DFT results

Formula	Space group	System	Functional	Remark	Formation energy [eV]
MgBa₂P₂	Ibam	neutral Mg interstitial (Mgᵢ), 30-atom supercell, referenced to the pure elements	HSE	doubtful: it includes the strain energy of another functional's geometry	1.91